Q: What does r2SCAN+rVV10 give for BaPtS<sub>6</sub> [P-1] (remark: has imaginary modes)?
A: The phonon ω<sub>min</sub> (imaginary modes negative) is -14 cm-1, the phonon cut-off frequency ν<sub>max</sub> is 507 cm-1 and the frequency of the uppermost LO branch as q → 0 is 504 cm-1.